Calculated properties

Formula & Space group & System & Method & Remark & ²⁷Al Fermi contact coupling A$_{iso}$ [MHz] & Axial part b of the aluminum-27 hyperfine interaction (A∥ = A$_{iso}$ + 2b) [MHz] \\
\hline
AlN (aluminium nitride) & - & nearest-neighbor Ti$_\text{Al}$–Hf$_\text{Al}$ pair, charge -1, spin 3/2, about C1 symmetry, nucleus: Al with 4 N at 1.85 to 1.92 Å, 2.93 Å from the atom with the most spin & hybrid DFT (HSE06) & the ground state is unsure; the isotropic part lacks core polarization & 0.82 & 2.31 \\
α-Al2O3 & R-3c & Sc on Al's site, charge -1, spin 1/2, about C1 symmetry, nucleus: Al with 6 O at 1.84 to 2.00 Å, 2.84 Å from the atom with the most spin, mean of 2 alike & DD-PBE0 on HSE06 geometries & the isotropic part lacks core polarization & 5.83 & 0.61 \\